tetragonal SrTiO₃ [I4/mcm], Tc substitutional on Ti (Tc_Ti), spin magnetic moments of 3 and 2 μB in charge states 0 and -1, respectively | HSE06 hybrid DFT (remark: depends on the cell's size; may include a distortion of the host itself) | mass-weighted displacement ΔQ between the charge states (0/-1): 1.87 amu^½ Å | largest displacement of an atom between the charge states (0/-1): 0.09 Å
amorphous In₂O₃, In atom (bonded to 5 O; 3.72 Å from the defect) at interstitial H (charge -1; as a hydroxyl; nearest metals In at 2.6 Å, In at 2.7 Å, In at 2.7 Å, In at 2.8 Å and In at 2.9 Å) | LAK on r2SCAN geometries (remark: such values missed their lab check, which had only other elements; a learned potential made the glass; it may ionize in a larger cell; metals trap two of the electrons, and in HSE06 such forms are almost never as stable as charge +1; includes a lasting rearrangement of the glass) | quadrupole coupling C_Q of ¹¹⁵In: -222 MHz
bond cleavage in SiH₃CH₃* giving SiH₂CH₃* + H* on Si-terminated C54-TiSi₂(111) after preadsorption of 8.8 Br atoms nm⁻², surface cell area 1.36 nm² | r2SCAN+rVV10//rev-vdW-DF2 (remark: the same calculation in rev-vdW-DF2 missed its lab check on clean surfaces' barriers; the surface itself rearranges; an adsorbed state may be short-lived; the layer has a lower arrangement that the search missed; the search may have missed a lower arrangement of the layer; may include a further rebuilding of the surface; the layer is metastable) | activation barrier from the adsorbed reactant: 1.06 eV
HfZrO₄ (hafnium zirconium oxide) [P2₁], Ti substitutional on Hf (Ti_Hf), ordered alloy, under the most favorable growth conditions for the defect, Δμ_Ti = -7.8 eV and Δμ_Hf = -9.21 eV relative to the elemental phases | r2SCAN with HSE06 band edges (remark: not checked against measurements) | formation energy with Fermi level at valence band top (charge -3): 14.96 eV | formation energy with Fermi level at valence band top (charge -4): 20.46 eV
GaP (gallium phosphide), Ge substitutional on P (Ge_P), spin magnetic moments of 1 and 0 μB in charge states 0 and -1, respectively | DD-r2SCAN (remark: such values missed their lab check) | effective phonon energy (charge 0, along the 0/-1 configuration coordinate): 18 meV | relaxation energy (charge -1, from the geometry of charge 0): 0.18 eV | Huang Rhys factor (charge -1, from the geometry of charge 0): 6.6 | effective phonon energy (charge -1, along the 0/-1 configuration coordinate): 25 meV | emission width at 0 K (electron capture at charge 0): 0.18 eV
NiAl intermetallic [Pm-3m], Sb substitutional on Ni (Sb_Ni), Δμi ≤ 0 and vacancy E_f ≥ 0 as the only bounds on the rich limits, no limits from other compounds | PBEsol on r2SCAN geometries (remark: not checked against measurements; may not be converged with the cell's size) | solution energy (Ni-rich, Sb from bulk Sb): 3.95 eV | solution energy (Al-rich, Sb from bulk Sb): 2.84 eV
Ti₅Si₃ (titanium silicide) [P6₃/mcm], B interstitial (Bᵢ), preferred site, B with 6 Ti nearest neighbors, B₂H₆ as B source and H₂ as by-product | RPBE on rescaled r2SCAN geometries (remark: not checked against measurements) | solution energy (without zero-point energy): -0.86 eV | solution energy (with zero-point energy from r2SCAN): -1.19 eV
a 4-atom Zn cluster on α-cristobalite SiO2(101) with 2.4 OSiMe3 and 2.4 OH per nm², lowest form found, unreacted with the surface | r2SCAN+rVV10 (remark: this method missed its lab check; an atom lies within the surface; includes the cost of raising sunken adatoms to the surface) | binding energy per atom against isolated adatoms (positive if bound): 0.22 eV
the reaction Ru(chd)(CO)* → Ru(CO)* + chd* on Al/Ru-terminated RuAl(110), chd: 1,3-cyclohexadiene | harmonic transition-state theory on rev-vdW-DF2 (remark: this method missed its lab check on barriers; the saddle has no imaginary mode on a rigid slab; close to its periodic image, so may depend on the cell's size; DFT didn't follow the whole path) | log10 of the forward rate constant in s⁻¹ (200 °C): 0.2 | log10 of the forward rate constant in s⁻¹ (300 °C): 2.2 | log10 of the forward rate constant in s⁻¹ (400 °C): 3.7 | log10 of the backward rate constant in s⁻¹ (300 °C, per site at unit coverages): 7.6
hydroxylated monoclinic HfO₂ (-111) facet with 2.3 terminal OH and 2.3 μ-OH groups per nm², O atom (in C6H14O2Ti; bonded to C and Ti, and to Hf of the surface) of the adsorbed product of the step O-H* + O-Ti(OiPr)3* → (O)2Ti(OiPr)2* + iPrOH (earlier: Ti(OiPr)4 binds at O-H and loses OiPr as iPrOH), adsorption density 0.76 nm⁻² | PBEsol ΔSCF on r2SCAN+rVV10 geometries (remark: its lab check passed, but had no case like this; the product may have lower forms) | core-level O 1s binding energy (from the vacuum level of the adsorbate-free surface, calibrated to one measured line): 536.03 eV | core-level O 1s binding-energy shift (relative to the substrate's own line): 0.68 eV
AlN(0001) with a 3:4 ratio of adsorbed F to top-layer Al, surface Al atom (bonded to 3 N, and to P of the adsorbate; 1.7 Å below the adsorbate-free surface's top heavy atom) beside intact adsorbed PH3, adsorption density 1.00 nm⁻² | r2SCAN ΔSCF on r2SCAN+rVV10 geometries (remark: its lab check passed, but had no case like this; the slab has an unscreened polarization field; the slab's own field lowers the top's lines by roughly 0.55 eV against the substrate's; a bond of the surface opens) | core-level Al 2p3/2 binding-energy shift (relative to the substrate's own line): 0.01 eV | initial-state part of the Al 2p3/2 shift (relative to the substrate's own line): -0.02 eV
bare Ag(111), band of the antisymmetric deformation of CH3 bonded to N (mixed with the antisymmetric deformation of CH3 bonded to Si; the lower in wavenumber of 2 such; 2 modes per cell) at the reacting site after the step SiMe3(NMe2) → SiMe3* + NMe2*, 1.2 nm² cell | rev-vdW-DF2 (remark: such values missed their lab check in r2SCAN+rVV10; the product may have lower forms) | harmonic wavenumber (intensity-weighted mean): 1386 cm-1
Ni [Fm-3m], [211] tensile deformation with full transverse and shear relaxation | r2SCAN meta-GGA (remark: past the first instability in PBEsol) | true tensile stress (at 10% tensile strain): 20.9 GPa | true tensile stress (at 12.5% tensile strain): 23.5 GPa | true tensile stress (at 15% tensile strain): 25.3 GPa | true tensile stress (at 17.5% tensile strain): 26.6 GPa | true tensile stress (at 20% tensile strain): 27.2 GPa | true tensile stress (at 22.5% tensile strain): 27.2 GPa
a-GeSe, reaction Ge-Ge + CH3OH → Ge-OCH3 + H-Ge of one molecule with one Ge-Ge bond, one site selected for a low-lying transition state, d(Ge–Ge) = 2.55 Å, attacked Ge with 1 Se and 3 Ge neighbors, leaving Ge with 3 Se and 1 Ge, ∠ at the latter = 110°, 110° and 127° from this bond | r2SCAN+rVV10 (remark: a learned potential made the glass; the highest of 2 saddles; a higher saddle may lie on the way) | calculated gap of the cell at Γ (at the transition state): 0.96 eV
CH₃CH₂I* → C₂H₅* + I* on Ru(0001) with 3.1 Me-amd per nm², 1.59 nm² cell, Me-amd: N,N'-dimethylacetamidinate | RPBE//rev-vdW-DF2 (remark: the clean surface's cell may differ in width) | energy of the transition state less that on the clean surface, both relative to the gas: 2.15 eV
ZnTe (zinc telluride) [F-43m], (111) facet, Zn atom 0.67 Å below the topmost atom on the Zn-terminated side of a relaxed 21.2 Å thick (1×1) slab, other side Te-terminated, cleaved between planes 2.65 Å apart | r2SCAN meta-GGA (remark: may depend on the slab's thickness) | outward displacement from the bulk site: -1.37 Å | lateral displacement from the bulk site: 0.04 Å | Bader charge: 0.49 e | shortest Zn-Te distance: 2.585 Å